| compound | space group | functional | result |
|---|---|---|---|
| In2Al2N3As | Pm | r2SCAN meta-GGA | mean distance from Al to its 3 nearest neighbours 1.945 Å |
| Ca2La2Al3GaSi4 | Cm | r2SCAN meta-GGA | mean distance from Al to its 3 nearest neighbours 2.421 Å; mean distance from Ga to its 3 nearest neighbours 2.421 Å |